Within a learned potential, harmonic, on a structure that the potential relaxed and DFT didn't, TaNiH2 (Cmcm, #63) (element: H) is found to have a lowest optical phonon at Γ (negative if imaginary) by a learned potential of 91 cm⁻¹, a highest phonon at Γ without the LO shift by a learned potential of 1450 cm⁻¹, a lowest phonon among the waves that double the cell (negative if imaginary) by a learned potential of 27 cm⁻¹, a most imaginary phonon (negative, or 0 if there is none) by a learned potential of 0 cm⁻¹, a top of the phonon spectrum by a learned potential of 1484 cm⁻¹ and a mean phonon frequency by a learned potential of 733 cm⁻¹.